Formula	Case	Theory	Remark	Result
a regular Ge-Ge bond with added H near the interface of GeO2 on Ge(001)	1.1 Å into the Ge from interface 1	r²SCAN	one site in one model; a metastable level in HSE06; the passivant doesn't stay bonded at the defect; the defect moves or rebonds away from this site; includes a wider rearrangement of the stack; the same calculation in HSE06 missed its lab check	E(+1/0) − EV, with EV of Ge 0.23 eV
V_O near the HfO2/Ge(001) interface	interface 1 (upper Ge(001) against HfO2) + 0.4 Å into a-HfO2	HSE	one site in one model; one charge is only metastable; includes a wider rearrangement of the stack; this method missed its lab check	E(0/-1) − EV, with EV of Ge 1.04 eV